Crystal & Space group & experiment & Theory & Result \\
\hline
Cu4NiTiSe4 & I-4 & - & HSE06 & calculated band gap 1.1 eV \\
ZrMn6Sn4As2 & No. 191 & - & r2SCAN & ρ_calc 7.26 g cm⁻³; E_coh 3.59 eV atom⁻¹; Fermi-level density of states 0.49 per eV per atom \\
Ca3TeO6 (tricalcium tellurate) & No. 14 & - & G0W0@r2SCAN & calculated smallest vertical QP gap minus fundamental QP gap (G₀W₀ without e–h interaction) 0.30 eV \\
Gd2Ni2Pb & No. 65 & - & r2SCAN & bulk modulus B 78 GPa \\
Cs4PtI2 & No. 74 & - & PBE & ΔHf -0.9 eV atom⁻¹ \\
KTl5S3 & No. 62 & - & r2SCAN+rVV10 & ρ_calc 7.24 g cm⁻³; energy relative to the most stable decomposition products 7 meV per atom; E_coh 3.00 eV atom⁻¹ \\
ZnCoO2 & No. 26 & - & r2SCAN+U & maximum local moment m_max 2.47 μ_B; saturation magnetic polarisation Js 0.00 T; energetic preference for ferromagnetism over the lowest-lying alternative ordering -29 meV per magnetic atom \\
AlBF6 & No. 225 & - & PBE & ΔHf -2.7 eV atom⁻¹ \\
Na2LiGaAs2 & No. 64 & - & GW (G0W0@r2SCAN) & calculated band gap 1.9 eV \\
Nb6RhGa & No. 200 & - & PBE & ρ_calc 8.77 g cm⁻³; energy relative to the most stable decomposition products 6 meV per atom; E_coh 6.53 eV atom⁻¹; Fermi-level density of states 1.25 per eV per atom \\
Li2Ti2NbF15 & No. 87 & - & r2SCAN+rVV10 & average volume per atom 13 A^3/atom \\
KFeBr4 & No. 62 & - & r2SCAN+rVV10 & net magnetization 0.0 μB/atom \\
GdC4 & C2/m & - & r2SCAN & ΔHf -0.1 eV atom⁻¹ \\
zincblende cobalt monoselenide & - & CoSe (P63/mmc): formation enthalpy = -14.6 kcal/mol (298 K) & r2SCAN & ΔHf -0.3 eV atom⁻¹ \\
GdZn3P3 & P63/mmc & - & r2SCAN & ρ_calc 5.43 g cm⁻³; energy relative to the most stable decomposition products -27 meV per atom; E_coh 3.39 eV atom⁻¹ \\
ZnNiTcO4 & Imm2 & - & r2SCAN+U & net magnetization 0.0 μB/atom \\
Ba2SnBr3Cl3 & No. 62 & - & HSEsol & ΔHf -2.1 eV atom⁻¹ \\
Sr2CaSnSe4 & No. 123 & - & r2SCAN & net magnetization 0.0 μB/atom \\
δ′-LiAl3 & - & - & PBE & net magnetization 0.0 μB/atom \\
Cu5Fe3O6Cl2 & I-43m & - & r2SCAN & ΔHf -1.0 eV atom⁻¹ \\
Li4Ba3Ti2N6 & No. 12 & - & r2SCANh & calculated minimum vertical gap between the valence and conduction bands 2.24 eV; ρ_calc 4.65 g cm⁻³; energy relative to the most stable decomposition products 27 meV per atom \\
Li7Ir2 & No. 164 & - & r2SCAN & ΔHf 0.0 eV atom⁻¹ \\
Gd3Tm3AuBi2 & P-62m & - & r2SCAN & ρ_calc 10.36 g cm⁻³; energy relative to the most stable decomposition products -23 meV per atom; Fermi-level density of states 0.45 per eV per atom \\
Li2MgTa2O7 & No. 8 & - & r2SCAN & bulk modulus B 121 GPa \\